Task: estimate the HSE06@PBE result for the (11-20) surface of MgCdZnO3 (space group P3m1) (9.4 Å film).
Answer: calculated minimum direct band gap 2.241 eV

Task: estimate the rVV10 result for $\mathrm{Sb_{Te}}^{0}$ (site 1 of 4) in trigonal PbSb$_{4}$Te$_{7}$ (space group #164) (pure-element reservoirs, 36-atom supercell).
Answer: defect formation enthalpy ΔH$_{f}$ 0.6 eV

Task: estimate the DFT (PBE) result for $\mathrm{V_{Nb}}^{0}$ in tetragonal NbWMoSi$_{6}$ (space group #107) (pure-element reservoirs, 36-atom supercell).
Answer: defect formation enthalpy ΔH$_{f}$ 4.4 eV

Q: What does DFT (PBEsol) give for a (110) film of PdZnAl (about 8 Å thick)?
A: The calculated VBM–CBM gap is 0.0 eV.

Q: What does DFT (PBEsol) give for a (110) film of Co (about 9 Å thick, with Ni for the outermost Co)?
A: The WF is 4.6 eV.

Q: What does DFT-LDA give for the (110) facet of tetragonal Fe$_{2}$CoNi (space group #123) (6.2 Å thick film)?
A: The WF is 4.9 eV.

Q: What does PET-OMat-S+D3(BJ) (machine-learned potential) give for monoclinic Bi$_{2}$Sb$_{2}$S$_{3}$Te$_{3}$ (space group #8)?
A: The Hill-averaged shear modulus G$_{H}$ is 17.44 GPa, the Hill-averaged Young's modulus is 45.35 GPa and the Poisson's ratio (Voigt–Reuss–Hill average) is 0.300.

Task: estimate the DFT (PBE) result for the (111) facet of L12 Ni$_{3}$Fe (6.1 Å thick film).
Answer: ⟨d$_{NN}$⟩ 2.472 Å, film thickness measured between the outermost atomic centers 4.038 Å and shortest interatomic distance 2.466 Å

Task: estimate the r2SCAN meta-GGA result for a (110) surface slab of LiAg (thickness ≈ 13 Å, Ti substituted for the outermost Li).
Answer: calculated VBM–CBM gap 0.0 eV

Task: estimate the DFT (PBE) result for a (001) surface slab of PtCu$_{4}$ (~13 Å thick ({110} of the parent cubic lattice), outermost Cu replaced by Ni).
Answer: density of states within about 0.2 eV of the Fermi energy 0.996 states/eV per atom, spin polarization P close to the Fermi level -55.71 % and highest spin moment of any atom 0.609 μ_B

Q: What does DFT (PBE) give for trigonal Si$_{2}$GeSn (space group #156)?
A: The density of states within about 0.4 eV of the Fermi energy is 0.090 states/eV per atom.

Task: estimate the DFT (PBE) result for the (100) facet of orthorhombic PdNiGe$_{2}$ (space group #31) (7.1 Å thick film).
Answer: density of states within about 0.4 eV of the Fermi energy 0.505 states/eV per atom

Q: What does DFT (PBE) give for the (11-20) facet of trigonal GeSi$_{5}$ (space group #156) (3.9-Å-thick slab passivated with hydrogen)?
A: The calculated minimum direct band gap is 2.181 eV.

Task: estimate the PBE0@PBE result for the (010) surface of Ga2AlAs3 (space group Imm2) (12.2 Å film).
Answer: conduction band minimum below the vacuum level 3.6 eV

Task: estimate the DFT (PBE) result for $\mathrm{V_{Se}}^{0}$ in hexagonal ZnSe (periodic cell with 36 atoms).
Answer: mean outward NN displacement Δr around the defect -0.097 Å and maximum atomic displacement in the host lattice 0.793 Å

Task: estimate the DFT (PBEsol) result for trigonal HfZrN$_{2}$ (space group #156).
Answer: density of states within about 0.4 eV of the Fermi energy 0.325 states/eV per atom

Q: What does DFT (PBEsol) give for the (100) facet of orthorhombic FeNiB$_{2}$ (space group #31) (9.2 Å thick film) (remark: doubtful)?
A: The surface energy per unit area is 3.4 J/m2.

Q: What does DFT (PBE) give for the (010) surface of Sr2ZnWO6 (space group P21/c) (5.6 Å film)?
A: The surface energy per unit area is 0.8 J/m2.

Task: estimate the PBE+D4 result for the (100) facet of orthorhombic HInO$_{2}$ (space group #31) (16.7 Å thick film).
Answer: conduction band minimum below the vacuum level 4.9 eV

Q: What does DFT (PBEsol) give for $\mathrm{Au_{Pd}}$ in monoclinic PtPdSe$_{4}$ (space group #14) (substituted fraction x = 1/4) (remark: doubtful: it includes the strain energy of another functional's geometry)?
A: The substitution energy is 1.1 eV.

Q: What does spline MEAM (force field) give for the (111) surface of W (space group Im-3m) (7.4 Å film)?
A: The surface energy per unit area is 3.8 J/m2.
In the lab, W (Im-3m) shows a mean surface energy of 2.9 J/m² (crystal-vapor).

Task: estimate the r2SCAN meta-GGA result for Mg2SnZnO4 (space group P4/mmm).
Answer: density of states within about 0.4 eV of the Fermi energy 0.105 states/eV per atom

Q: What does MACE-MPA-0 (machine-learned potential) give for tetragonal HfZrNb$_{2}$O$_{8}$ (space group #121)?
A: The cell volume per atom is 11 Å3/atom.

Q: What does DFT (PBE) give for the (111) facet of cubic Ni$_{3}$Si (space group #221) (6.1 Å thick film)?
A: The density of states within about 0.2 eV of the Fermi energy is 1.027 states/eV per atom.

Q: What does DFT (PBEsol) give for the (110) surface of Nb (space group Im-3m) (13.9 Å film)?
A: The density of states within about 0.2 eV of the Fermi energy is 1.369 states/eV per atom.

Task: estimate the DFT (PBEsol) result for the (010) surface of TlBiCl4 (space group Cmmm) (10.1 Å film).
Answer: ionization potential (IP) 6.5 eV

Q: What does DFT (PBEsol) give for $\mathrm{V_{As}}^{0}$ (next to 4 In) in triclinic In$_{5}$GaP$_{4}$As$_{2}$ (space group #1) (periodic cell with 24 atoms)?
A: The mean outward NN displacement Δr around the defect is -0.191 Å and the maximum atomic displacement in the host lattice is 0.502 Å.

Task: estimate the DFT (PBEsol) result for the (001) surface of InBi (space group P4/nmm) (19.5 Å film).
Answer: surface energy per unit area 0.3 J/m2

Q: What does r2SCAN meta-GGA give for $\mathrm{Mg_{Na}}$ (site 2 of 2) in orthorhombic Na$_{3}$AgO$_{2}$ (space group #72) (substituted fraction x = 1/12)?
A: The unit-cell edge length a is 5.470 Å, the lattice parameter b is 10.85 Å, the unit cell dimension c is 5.855 Å, the average bond length at the dopant site (4 nearest neighbors) is 2.075 Å and the per-atom volume change ΔV/V$_{0}$ is 0.301 %.

Task: estimate the DFT (PBE) result for $\mathrm{Pb_{Al}}$ (site 3 of 3) in rhombohedral Al$_{5}$BN$_{6}$ (space group #146) (substituted fraction x = 1/20).
Answer: total spin magnetic moment of the cell 0.943 μ_B and highest spin moment of any atom 0.157 μ_B

Q: What does DFT (PBEsol) give for $\mathrm{C_{N}}$ (site 3 of 8) in monoclinic GeSi$_{5}$N$_{8}$ (space group #6) (substituted fraction x = 1/16)?
A: The calculated maximum gap around the Fermi energy is 3.082 eV and the calculated energy gap between occupied and unoccupied states is 0.527 eV.

Task: estimate the optB88-vdW result for $\mathrm{Ir_{Ni}}$ in B20 NiSi (space group #198) (substituted fraction x = 1/16) (remark: doubtful: it includes the strain energy of another functional's geometry).
Answer: substitution energy -0.4 eV